Simulation summary

C3H10Cl2N2O4 (space group P-1) was studied in r²SCAN+rVV10, where its occupation n_2p per N atom equals 3.3, its centroid of the occupied N 2p PDOS (E$_{VBM}$ = 0) equals -4.74 eV, its occupation n_3p per Cl atom equals 3.2 and its centroid of the occupied Cl 3p PDOS (E$_{VBM}$ = 0) equals -3.10 eV.
TiVN2 (space group P4/mmm) was studied in DFT-r2SCAN, where its maximum integrated spin magnetization within an atomic sphere equals 1.44 μ_B.
LaPS4 (space group P21/m) was studied in r²SCAN+rVV10, where its G-modulus equals 10.7 GPa, its Young's modulus equals 27.9 GPa, its Poisson's ratio (μ) equals 0.30, its mass per unit volume equals 3.29 g/cm³, its bulk modulus of elasticity equals 18.4 GPa and its universal anisotropy index A^U equals 2.6.
Within r²SCAN+rVV10, KPbCuCl6 (space group C2) is found to have an average electron effective mass of 13.00 m_e.
Within r²SCAN+rVV10 shifted to the HSE06 gap, C$_{22}$H$_{30}$MgO$_{10}$ (space group P$\bar{1}$) is found to have a n(589 nm) at 38° from c of 1.54, a refractive index at 589 nm for light polarized at 48° to b of 1.73 and a refractive index n at 35° from [100] (λ = 589 nm) of 1.76.
Sr2AlGe2 (space group C2/m) was studied in DFT-r2SCAN, where its electronic DOS at the Fermi energy equals 0.40 per eV per atom.
Within r²SCAN with spin–orbit coupling, Li$_{4}$Ca$_{3}$Mn$_{2}$N$_{6}$ (space group C2/m) is found to have a magnetic anisotropy energy density of 0.068 MJ/m³ and an E$_{MAE}$ of 0.036 meV per magnetic atom.
Mg$_{3}$PN (space group R$\bar{3}$c) was studied in DFT-r2SCAN, where its calculated smallest direct gap equals 2.09 eV.
RuRhCuGe (space group F$\bar{4}$3m) was studied in DFT-r2SCAN, where its Im ε$_{inter}$ at ħω = 0.5 eV equals 57, its Im ε$_{inter}$ at ħω = 0.75 eV equals 45, its Im ε$_{inter}$ at ħω = 1 eV equals 22, its Im ε$_{inter}$ at ħω = 1.25 eV equals 20, its Im ε$_{inter}$ at ħω = 1.5 eV equals 12 and its Im ε$_{inter}$ at ħω = 2 eV equals 16.
Within r²SCAN+U shifted to the HSE06 gap, Na2MgFeF7 (space group Imma) is found to have a threshold energy for direct absorption of 1 per micrometer of 5.41 eV, a calculated excess of the optical onset over the energy gap of 0.04 eV, a threshold energy for direct absorption of 10 per micrometer of 6.39 eV, an α$_{dir}$(589 nm) of 0.00 per μm and an ideal solar cell efficiency for a 0.5 μm thick absorber with direct absorption only of 0.0 %.
Within DFT-r2SCAN, Hf$_{2}$Ni$_{2}$Ir$_{4}$B (space group I4/mmm) is found to have a maximum ρλ over the transport axes of 32.4 ×10⁻¹⁶ Ω m².
Within DFT-r2SCAN, V$_{2}$MoPt$_{8}$ (space group C2/m) is found to have an electronic DOS at the Fermi energy of 0.71 per eV per atom.
Within r²SCAN+U, CuTiF$_{6}$ (space group P$\bar{1}$) is found to have a V/N of 12.7 A^3/atom.
Within DFT-r2SCAN, CsHo(SeO4)2 (space group P-3) is found to have a splitting of the top two valence bands of 0.00 eV.
Within r²SCAN+rVV10, CsYbBr$_{3}$ (space group Pm$\bar{3}$m) is found to have a bulk modulus B$_{0}$ of 26 GPa.
Within DFT-r2SCAN, Y3Ni2IrIn3 (space group P-62m) is found to have a ⟨ε$_{2}$^inter⟩ (800–2500 nm) of 34.
La$_{3}$ZnN (space group R$\bar{3}$c) was studied in r²SCAN+rVV10, where its plasmonic FOM (−Re ε/Im ε) at 633 nm equals 0.12, its solar absorptivity of the opaque material equals 44 %, its visible transmittance T$_{vis}$ at a film thickness of 10 nm equals 27 %, its hyperbolic spectral bandwidth Δ(ħω) equals 0.00 eV and its ⟨ε$_{2}$^inter⟩ (800–2500 nm) equals 34.
Within DFT-r2SCAN, LaCu2GeSi (space group I4mm) is found to have an electric field gradient V$_{zz}$ at Si of 2.91 ×10²¹ V/m² and a Si quadrupolar asymmetry parameter η$_{Q}$ of 0.00.
Ba2Sr2PdAu2 (space group C2/m) was studied in DFT-r2SCAN, where its 400–700 nm absorption cross section per volume of a sphere in water in the small-particle limit equals 36 μm²/μm³ and its 700–1350 nm absorption cross section per volume of a sphere in water in the small-particle limit equals 9.8 μm²/μm³.
Within DFT-r2SCAN, MnP-type ZrTe is found to have a mean net atomic charge of Zr from Bader analysis of 1.22 e and a mean net atomic charge of Te from Bader analysis of -1.22 e.
Ba$_{5}$PI$_{5}$ (space group C2/m) was studied in r²SCAN+rVV10, where its E$_{form}$ equals -1.75 eV/atom.
CsTaI6 (space group C2/c) was studied in r²SCAN shifted to the HSE06 gap with spin–orbit coupling, where its RI at 589 nm (along b) equals 2.90, its refractive index n at 3° from [100] (λ = 589 nm) equals 3.04 and its index of refraction at 589 nm almost perpendicular to the ab-plane equals 3.07.
Ti$_{5}$V$_{8}$ (space group R$\bar{3}$m) was studied in r²SCAN with spin–orbit coupling, where its spin magnetization equals 0.22 T.
PdF2-type ZnF$_{2}$ was studied in DFT-r2SCAN, where its G-modulus equals 48.8 GPa, its Young's modulus equals 130 GPa, its Poisson's ratio (μ) equals 0.34, its mass per unit volume equals 5.44 g/cm³, its bulk modulus of elasticity equals 132 GPa and its universal anisotropy index A^U equals 0.02. Measurements on ZnF2 (P42/mnm) find a shear modulus of 39.4 GPa and a bulk modulus of 105.2 GPa (adiabatic). Measurements on ZnF2 (rutile, P42/mnm) find a Poisson's ratio of 0.341 (298 K, Hill average of single-crystal constants, ultrasonic pulse) and a density of 4.95 g/cm³ (296 K, X-ray density).